Computed values

Li2BeSn in F-43m by hybrid DFT (HSE06) (remark: doubtful) -> calculated electronic band gap 0.36 eV
IrCo5Ni in Cmmm, +3% biaxial strain parallel to (100) by DFT (r2SCAN) -> magnetic moment 1.54 μB per atom
Mg2GeSe4 in Fd-3m, +1.5% biaxial strain parallel to (001) by DFT-PBEsol -> atomic volume 23.1 Å^3/atom
K3RbZnP2 in R3m by PET-MAD-S 1.6 (machine-learned potential) -> formation energy per atom -0.53 eV per atom
Cu2HfSSe2 in C2/m by hybrid DFT (HSE06) -> calculated electronic band gap 1.45 eV
Ca3GeO5 in P-43m, -1% biaxial strain in the (001) plane by DFT (r2SCAN) (remark: doubtful) -> hole effective mass (harmonic mean over directions) 2.038 m_e
Mn4Co8ZnIn3 in Pm-3m, -0.5% biaxial strain parallel to (110) by PET-OMat-S (machine-learned potential) -> strain-induced change in total energy 0.592 meV per atom, ⟨σ∥⟩ (tension positive) -1.486 GPa
TiRuCoAl in Pmmm by HSEsol (remark: doubtful) -> calculated direct band gap 0.681 eV
Mn2OsSi in F-43m, at the lattice parameters of Mn2FeSi by DFT-PBEsol -> magnetic moment 0.50 μB per atom
corundum-type Mg4Ta2O9 in P-3c1 by DFT (r2SCAN) -> electron effective mass 1.27 m_e
rock-salt SnS in Fm-3m by DFT (r2SCAN) -> formation energy per atom -0.41 eV per atom [experiment: SnS (Pnma): formation enthalpy = -100 kJ/mol (298 K)]
MgGa2Te4 in Aem2 by AM05 -> electron effective mass 0.26 m_e